Computed values

the encounter complex in the gas-phase protolytic reaction of WO(OH)₃F with H₂O yielding WO(OH)₄ and HF (spin singlet) was studied in ωB97X-D3(BJ), where its H–F distance (bond formed in the reaction) equals 2.68 Å and its Mayer bond order (MBO) of the H–F bond created during the reaction equals 0.00.
vapor-phase HF addition to WO₂Cl₂ producing WO(OH)Cl₂F was studied in ωB97X-D3(BJ), where its H–F distance in the product (broken bond) equals 4.23 Å, its Mayer bond index for the cleaved H-F bond in the product equals 0.00, its interatomic distance R(W-F) of the newly created bond in the product equals 1.86 Å, its MBO(W–F) for the new bond in the product equals 1.00, its interatomic distance R(H-O) of the newly created bond in the product equals 0.96 Å and its MBO(H–O) for the new bond in the product equals 0.93.
the protolytic elimination of HF from RhH₂F₄ + H₂ to form RhH₃F₃ in the gas phase was studied in ωB97X-D3(BJ), where its new H–F bond length in the second product equals 0.93 Å and its H–F Mayer bond order in the second product (new bond) equals 0.97.
the encounter complex in the gas-phase protolytic reaction of TiF₄ with CH₃SH yielding Ti(CH₃S)F₃ and HF (spin singlet) was studied in ωB97X-D3(BJ), where its H–F distance (bond formed in the reaction) equals 2.96 Å and its Mayer bond order (MBO) of the H–F bond created during the reaction equals 0.00.
Within ωB97X-D3(BJ), the GaClF₂ + HCl → GaCl₂F + HF protolysis transition state in the gas phase (reaction path with 2S+1 = 1) is found to have an incipient H–F bond distance of 1.35 Å and a forming-bond H-F Mayer BO of 0.25.